First-principles data

We ran r2SCAN meta-GGA on the 13 non-hydroxyl O atoms (those within 4 Å of the defect) at interstitial H (charge +1; as a hydroxyl; nearest metals Zn at 2.4 Å, Zn at 2.5 Å, In at 2.7 Å, Ga at 2.7 Å and Zn at 2.8 Å) in amorphous InGaZnO$_{4}$ generated with a cooling rate of 3 K/ps (remark: not checked against measurements; a learned potential made the glass; includes a lasting rearrangement of the glass; without the cell's charged background, about 0.2 eV higher per unit of positive charge) and found that its mean initial-state ΔE$_{B}$(O 1s) relative to the same atoms with no defect is 0.02 eV.